Computed values

## Cl⁻ formation from gaseous RuFCl₃ by electron-induced ion-pair dissociation, leaving RuFCl₂⁺
B2GP-PLYP-D3(BJ)//ωB97X-D3(BJ) results
remark: not checked against measurements; a ground state's spin is unsure
thermochemical threshold at 0 K: 8.59 eV

## one added water molecule (whole or as two hydroxyls) in amorphous In-Zn oxide (In:Zn = 2:1), at a site beside a void where it rests at charge 0 as two hydroxyls, with O bonded to Zn at 2.00 Å, In at 2.17 Å, In at 2.56 Å, and O bonded to Zn at 1.93 Å, Zn at 1.98 Å, In at 2.55 Å, Fermi level at the conduction band minimum, against water vapour
DFT-r2SCAN results
remark: a learned potential made the glass; not checked against measurements, and a related check on crystals missed; without dispersion; one site in one model
defect formation energy, q = 0: -1.42 eV

## clean Mo(110), reaction Hacac → C5H7O2* + H* (by C-H scission; Hacac = acetylacetone (enol)), in-plane cell area 1.12 nm²
rev-vdW-DF2//r²SCAN+rVV10 results
remark: r2SCAN+rVV10 missed its lab check on barriers
reaction barrier from the adsorbed state: 0.19 eV
E_TS relative to the separated reactants: -2.35 eV

## cubic ceria, chromium interstitial defect
DFT-HSE06 results
remark: this charge state isn't settled
nearest-neighbour distance d_NN of Cr (neighbour: O), charge +5: 1.70 Å
nearest-neighbour distance d_NN of Cr (neighbour: O), charge +4: 1.81 Å
nearest-neighbour distance d_NN of Cr (neighbour: O), charge +3: 1.98 Å
nearest-neighbour distance d_NN of Cr (neighbour: O), charge +2: 2.19 Å

## the gas-phase dissociative electron attachment e⁻ + SO2 → SO⁻ + O
PBE0-D3(BJ)//ωB97X-D3(BJ) results
remark: not checked against measurements
thermochemical threshold at 0 K: 4.25 eV

## Si(100)-(2×1):F with one F per dimer atom, etch step (*Ge)(*Si)(*SiF)SiF + HF(g) → (*Ge)(*SiF)SiF2 + *SiH (HF breaking the Si-Si back bond; Ge in place of one of the site's Si neighbours), A_cell = 1.18 nm²
HSE06-D3(BJ)//r²SCAN+rVV10 results
remark: its k-points omit Γ, so the gap may be too wide
calculated E_gap (thin slab, incl. surface states, before reaction): 1.88 eV
energy of the highest occupied state of the initial slab, referenced to vacuum: -7.10 eV
E_LUMO (slab, before reaction, vs. vacuum): -5.21 eV
calculated E_g of the thin slab at the TS, surface states included: 1.76 eV
calculated bandgap of the thin slab with surface states in the adsorbed-product configuration: 1.99 eV

## non-crystalline AlOF, reaction Al* + F* + Ga(NMe2)3(g) → Al(NMe2)* + GaF(NMe2)2(g) at a top Al atom (originally bonded to 4 F and 2 O), restructured surface, 1.39 nm² supercell
ωB97M-V//r²SCAN+rVV10 results
remark: not checked against measurements; one site of one small amorphous model
reaction energy of ligand uptake: -0.01 eV

## clean Pt(111), reaction Hf(OtBu)4 → Hf(OtBu)3* + OtBu* (Hf(OtBu)4 = tetrakis(tert-butoxo)hafnium), in-plane cell area 1.67 nm²
r²SCAN+rVV10 results
remark: its electronic state is in doubt; the saddle may be that of another motion
q_Bader of the reacting Hf atom at the transition state: 2.49 e
q_Bader of the reacting O atom at the transition state: -0.96 e

## gas-phase reaction MoF6 + Si(NH2)(OSiH3)3 → Mo(NH2)F5 + SiF(OSiH3)3, second reactant: a molecular model of an amino group on oxide; surface modeled: silicon oxynitride
transition-state theory with Eckart tunneling on ωB97M-V//ωB97X-D3(BJ) results
remark: not checked against measurements
log₁₀ of the second-order rate constant (cm³ molecule⁻¹ s⁻¹) in the infinite-pressure limit at 100 °C: -19.5
log₁₀ of the second-order rate constant (cm³ molecule⁻¹ s⁻¹) in the infinite-pressure limit at 200 °C: -19.0
log₁₀ of the second-order rate constant (cm³ molecule⁻¹ s⁻¹) in the infinite-pressure limit at 300 °C: -18.7
log₁₀ of the second-order rate constant (cm³ molecule⁻¹ s⁻¹) in the infinite-pressure limit at 400 °C: -18.5

## polar orthorhombic (Pca21) HfO2 with Si on 6.25% of the cation sites, (001) film at -3% biaxial strain, one quasi-random Hf30Si2O64 cell
DFT-r2SCAN results
remark: not checked against measurements
ε_r^S (static, mean): 20.4
through-thickness static dielectric constant at fixed strain: 23.1
average high-frequency dielectric constant ε_∞: 4.66
static dielectric constant along the long a axis at fixed strain: 18.1
κ along b (static, fixed strain): 19.9
static dielectric tensor component ε_33 at fixed strain, with 3 along the polar axis c: 23.1

## cadmium-doped tetragonal Hf₀.₅Zr₀.₅O₂ (space group P42/nmc) with Cd on 6.25% of its cation sites and compensating vacancies on 3.12% of its O sites, cell and ions relaxed to zero stress, single Hf₁₅Zr₁₅Cd₂O₆₂ SQS cell
DFT-r2SCAN results
remark: not checked against measurements; the tetragonal cell is distorted, and is tetragonal only on average
shortest pseudocubic lattice parameter: 5.112 Å
intermediate pseudocubic lattice parameter: 5.113 Å
pseudocubic long-axis length: 5.166 Å

## surface reaction HI* + F* → HF* + I* on the W(110) surface
r²SCAN+rVV10//rev-vdW-DF2 results
remark: not checked against measurements
ΔE_r (each adsorbed species calculated separately): -0.85 eV

## reaction Ta((CH3)3CN)(CH3NCH2)(N(CH3)2)2* → Ta((CH3)3CN)(N(CH3)2)2* + CH3NCH2* on Al-terminated Al3Ta(110)
rev-vdW-DF2 results
remark: this method puts whole depositions too far uphill
ΔE_r (each adsorbed species calculated separately): 0.25 eV

## the gas-phase protolysis MoO2F2 + HCl → MoO2ClF + HF
transition-state theory with Eckart tunneling on ωB97M-V//ωB97X-D3(BJ) results
remark: this method missed its lab check on rates
log₁₀ of the second-order rate constant (cm³ molecule⁻¹ s⁻¹) in the infinite-pressure limit at 100 °C: -19.2
log₁₀ of the second-order rate constant (cm³ molecule⁻¹ s⁻¹) in the infinite-pressure limit at 200 °C: -17.9
log₁₀ of the second-order rate constant (cm³ molecule⁻¹ s⁻¹) in the infinite-pressure limit at 300 °C: -17.1
log₁₀ of the second-order rate constant (cm³ molecule⁻¹ s⁻¹) in the infinite-pressure limit at 400 °C: -16.5

## zinc blende AlN with B on 4.17% of the cation sites, stress-free, one quasi-random Al46B2N48 cell
HSE06 on r²SCAN+rVV10 geometries results
remark: this method missed its lab check
calculated bandgap (counting any defect levels): 4.50 eV

## F adatom on Cl-terminated Ge(111) (one Cl per top-layer Ge atom), at an adsorbate coverage of 0.80 per square nanometre
rev-vdW-DF2//r²SCAN+rVV10 results
remark: not checked against measurements; the gap nearly closes, so it's sensitive to the cell and method
binding energy to the surface (negative if bound): -2.92 eV
binding energy relative to ½ F₂ (negative = more stable than ½ F₂): -1.74 eV